Calculated properties

Calculations on Al3BW8 in #89 with LAK (remark: doubtful: it includes the strain energy of another functional's geometry) yield an energy relative to the composition-weighted average of W2B and W2Al in their I4/mcm forms of 43.36 meV per atom.